Simulation summary

1. AgN2Sb [I-42d, #122]: DFT (r2SCAN) bulk modulus 115 GPa
2. sodium thorium molybdenum oxide Na4ThMo4O16 [I41/a, #88]: DFT (r2SCAN) bulk modulus 45 GPa